According to r²SCAN, Sc$_4$PdAu$_3$Ag$_4$ in Imm2 has an average distance from Pd to its 10 nearest neighbors of 2.882 Å.